First-principles data

crystal  space group  method  result  lab value
Cs4MgCdPb2  C2/m  PET-MAD-S 1.6+D3(BJ) (machine-learned potential)  average volume per atom 48 A^3/atom  -
zircon (ZrSiO4)  -  DFT (PBEsol)  ΔE_f -3.3 eV atom⁻¹  formation enthalpy = -2033.4 kJ/mol (zircon, 298 K)